Simulation summary

* amorphous HfO2 surface with an OH density of 6.7 nm⁻², reaction O-H* + HfCp(OMe)3 → O-Hf(OMe)3* + CpH (HfCp(OMe)3 = (cyclopentadienyl)trimethoxohafnium) at a full inhibitor layer of acetic acid (bound by AcOH + OH* → C2H3O2* + H2O; 6.7 per nm²), less one molecule per cell,, simulation cell cross-section 1.19 nm²: HSE06-D3(BJ)//r²SCAN+rVV10 (remark: not checked against measurements; a surface atom is drawn up, over an unknown barrier; an unconfirmed saddle; one patch of a glass that a learned potential made) transition-state energy referenced to the reactants at infinite separation 0.95 eV, surface reaction barrier starting from the adsorbed state 1.78 eV, ΔETS = ETS(with inhibitor) − ETS(without inhibitor), best site on each surface 2.55 eV
* bare Mo(110), reaction [O]* + MoO2Cl2 → Cl* + [O]MoO2Cl* at a full inhibitor layer of acetic acid (bound by AcOH → C2H3O* + O* + ½ H2; 3.9 per nm²), 1.54 nm² cell: r²SCAN+rVV10 (remark: not checked against measurements; what leaves is a radical) reaction energy from the separated reactants to the separated products 3.75 eV
* bare tungsten(110), reaction LaCp3 → C15H14La* + H* (by C-H scission; LaCp3 = tris(cyclopentadienyl)lanthanum) at a full inhibitor layer of aniline (bound by aniline → C6H6N* + ½ H2; 2.7 per nm²), cell footprint 1.48 nm², gas pressure set to 10 Pa: transition-state theory on r²SCAN+rVV10 (remark: not checked against measurements; an unconfirmed saddle; the inhibitors move aside, over an unknown barrier; with estimated vibrations) Arrhenius parameter Ea for the rate constant from the adsorbed state at 250 °C 1.31 eV, base-10 logarithm of the Arrhenius A factor for reaction from the adsorbed precursor state in s⁻¹ at 250 °C 13.1, log10 k_fwd (k_fwd in s⁻¹, adsorbed reactant) at 250 °C 0.5, log10 of the rate constant of the reverse reaction in s⁻¹ at 250 °C 5.3, log10 of the reactive sticking coefficient at 250 °C -5.7
* bare ruthenium(0001), reaction C6H15O3Si* → C6H14O3Si + H* at a full inhibitor layer of trimethoxy(propyl)silane (bound by Si(nPr)(OMe)3 → SiC6H15O3* + ½ H2; 1.9 per nm²), simulation cell cross-section 1.57 nm²: rev-vdW-DF2//r²SCAN+rVV10 (remark: r2SCAN+rVV10 missed its lab check on layers' densities and losses) activation energy Ea 0.66 eV, energy of reaction to the adsorbed products -0.06 eV, reaction energy after desorption of the gaseous product 1.68 eV, desorption energy of the gaseous by-product 1.74 eV